Q: What does PET-OMat-S+D3(BJ) (machine-learned potential) give for In3Al2P4Sb [#8]?
A: The VRH shear modulus G is 31.13 GPa, the Hill-averaged Young's modulus is 80.52 GPa, the polycrystalline Poisson's ratio ν (Hill average) is 0.293, the HV (empirical estimate) is 4.701 GPa, the polycrystalline P-wave velocity is 4.960 km/s and the polycrystalline transverse sound velocity is 2.683 km/s.

Task: estimate the PET-OMat-S (machine-learned potential) result for Ca3SiN [#221].
Answer: VRH shear modulus G 39.70 GPa, Hill-averaged Young's modulus 96.01 GPa, single-crystal elastic constant C11 110.3 GPa, single-crystal elastic constant C12 27.37 GPa, single-crystal elastic constant C44 38.58 GPa and polycrystalline Poisson's ratio ν (Hill average) 0.209

Task: estimate the PBE result for GeSi5 [C2/m].
Answer: VRH shear modulus G 60.11 GPa, Hill-averaged Young's modulus 145.6 GPa, polycrystalline Poisson's ratio ν (Hill average) 0.211, HV (empirical estimate) 9.077 GPa, polycrystalline P-wave velocity 7.633 km/s and polycrystalline transverse sound velocity 4.620 km/s

Task: estimate the MACE-MPA-0 (machine-learned potential) result for CsRbTl2Bi4O8 [#5].
Answer: VRH shear modulus G 5.75 GPa, Hill-averaged Young's modulus 15.19 GPa, frequency of the highest optical mode at Γ in the computed cell 505.5 1/cm, mixing enthalpy with respect to C2 RbTlBi2O4 and C2 CsTlBi2O4 -0.184 meV per atom, polycrystalline Poisson's ratio ν (Hill average) 0.321 and polycrystalline P-wave velocity 1.850 km/s